{"compound": "BaCu2Si", "space_group": "P63/mmc", "method": "r2SCAN", "volume [Å³/atom]": 21.2}
{"compound": "Ca5Ga3", "space_group": "Fmmm", "system": "Ba substituting for Ca (4-fold site), 1 in 20", "method": "PBEsol", "density of states within about 0.4 eV of the Fermi level [states/eV per atom]": 0.832}
{"compound": "HfN7Ti2Zr4", "space_group": "R3m", "system": "C-for-N substitution (site 2 of 7), x_C = 14.3%", "method": "r2SCAN", "lattice constant a [Å]": 3.191, "lattice constant c [Å]": 54.39, "mean distance from the doped site to its 6 nearest neighbours [Å]": 2.279, "change in volume per atom [%]": 1.295}
{"compound": "InPt2SbSr", "space_group": "P21/m", "system": "(010) surface, slab thickness = 6.8 Å", "method": "PBEsol", "work function [eV]": 3.87}
{"compound": "ordered InAs0.5Sb0.5", "space_group": "I-42d", "system": "(110) surface, slab thickness = 8.9 Å", "method": "PBEsol", "electron affinity [eV]": 3.96}
{"compound": "CaGeO3 perovskite", "space_group": "Pnma", "system": "Sn-for-Ge substitution, substituted fraction x = 1/8", "method": "PBEsol", "substitution energy [eV]": 0.37}
{"compound": "Ag2Se4W", "system": "Ta-for-W substitution in a sheet, substituted fraction x = 1/4", "method": "rev-vdW-DF2", "remark": "doubtful", "net spin moment of the cell [μB]": 0.499, "largest spin moment on one atom [μB]": 0.048}
{"compound": "Y3PdIn5", "space_group": "P31m", "system": "neutral Y vacancy, 27-atom cell", "method": "PBEsol", "density of states within about 0.4 eV of the Fermi level [states/eV per atom]": 0.440}
{"compound": "RhRuSnY", "space_group": "F-43m", "method": "HSE06", "remark": "doubtful: it includes the strain energy of another functional's geometry", "formation energy [eV/atom]": -0.84}
{"compound": "SiTiZr", "space_group": "P4/nmm", "system": "(100) surface, slab thickness = 3.8 Å", "method": "r2SCAN", "work function [eV]": 3.59}
{"compound": "GeO4Sr2", "space_group": "I4/mmm", "method": "rSCAN", "electron effective mass [m_e]": 0.41}
{"compound": "PtNiZn3", "space_group": "C2/c", "method": "MACE-MPA-0 (machine-learned potential)", "formation energy [eV/atom]": -0.35}
{"compound": "In3GaAl2N6", "space_group": "C2", "system": "(100) surface, 5.0 Å film", "method": "HSEsol", "calculated band gap [eV]": 1.71}
{"compound": "Pt5SSe8Te", "space_group": "P3m1", "system": "neutral Pt monovacancy (site 1 of 5), supercell of 45 atoms", "method": "rVV10", "density of states within about 0.4 eV of the Fermi level [states/eV per atom]": 0.360}
{"compound": "monoclinic As2Zn", "method": "PET-OMat-S+D3(BJ) (machine-learned potential)", "formation energy [eV/atom]": -0.06, "observed": "formation enthalpy = -7.6 kcal/mol (298 K)"}
{"compound": "Ba6ZnHg2In3", "space_group": "Immm", "method": "r2SCAN", "formation energy [eV/atom]": -0.49}
{"compound": "Ti4Ga2CN", "space_group": "P-3m1", "system": "Pb substituting for Ti (next to 3 C), 1 in 16", "method": "HSEsol", "density of states within about 0.4 eV of the Fermi level [states/eV per atom]": 0.302}
{"compound": "In5Sn", "space_group": "R32", "system": "(10-10) surface, 8.2 Å film", "method": "HSE06", "remark": "doubtful", "density of states within about 0.2 eV of the Fermi level [states/eV per atom]": 0.399}
{"compound": "Bi2LaSb2", "space_group": "Cmcm", "system": "(001) surface, slab thickness = 9.5 Å", "method": "r2SCAN", "work function [eV]": 3.95}
{"compound": "Bi2Ca2Cd", "space_group": "Cmc21", "method": "MACE-MPA-0 (machine-learned potential)", "remark": "without LO-TO splitting", "highest zone-center phonon [cm-1]": 200}
{"compound": "TaV2Mn3", "space_group": "P4/mmm", "system": "neutral V-on-Mn antisite (next to 6 Mn and 8 V), 24-atom cell", "method": "PBEsol", "density of states within about 0.4 eV of the Fermi level [states/eV per atom]": 0.572}
{"compound": "A15 Nb3Ge", "space_group": "Pm-3n", "system": "Co substituting for Ge, 1 in 8", "method": "PBEsol", "substitution energy [eV]": 1.23}
{"compound": "AlBaCu2", "system": "film, in (11-20) orientation,, approximately 13 Å thick, indexed in the ordered unit cell, with La on the outermost Ba sites", "method": "WC", "calculated band gap [eV]": 0.00}
{"compound": "Al4Ga4NP7", "space_group": "P1", "system": "Cd-for-Ga substitution (site 1 of 4), substituted fraction x = 1/8", "method": "SevenNet-0 (machine-learned potential)", "substitution energy [eV]": 1.00}
{"compound": "PdCl2", "system": "neutral Pd vacancy in a sheet, 36-atom cell", "method": "HISS", "remark": "doubtful", "electron affinity [eV]": 5.93}
{"compound": "CoMo3V4", "space_group": "P4/mmm", "system": "Hf-for-Mo substitution (8-fold site), substituted fraction x = 1/12", "method": "PBEsol", "remark": "doubtful", "net spin moment of the cell [μB]": 3.551}
{"compound": "Al5Co6Ta", "space_group": "Cmmm", "method": "PBEsol+DMFT", "largest lasting moment of a d shell in the paramagnet [μB]": 0.275, "largest instantaneous moment of a d shell [μB]": 1.375}
{"compound": "HfPtSe6Sn", "space_group": "R3", "method": "r2SCAN+rVV10", "remark": "doubtful: it includes the strain energy of another functional's geometry", "formation energy [eV/atom]": -0.76}
{"compound": "Mg6Sn5Bi", "space_group": "Immm", "method": "PET-OMat-S (machine-learned potential)", "remark": "without LO-TO splitting", "highest zone-center phonon [cm-1]": 179}
{"compound": "K2NiF4-type Ba2O4Sn", "system": "Rh-for-Sn substitution, substituted fraction x = 1/5", "method": "BLYP", "net spin moment of the cell [μB]": 1, "largest spin moment on one atom [μB]": 0.566}
{"compound": "TiAl2", "space_group": "I41/amd", "system": "Mn substituting for Al (next to 8 Al and 4 Ti), 1 in 16", "method": "r2SCAN", "remark": "doubtful", "substitution energy [eV]": 0.43}
{"compound": "AlPt2Y", "space_group": "R-3m", "system": "neutral Al antisite on the Pt site, supercell of 32 atoms", "method": "r2SCAN+SOC", "density of states within about 0.4 eV of the Fermi level [states/eV per atom]": 0.442}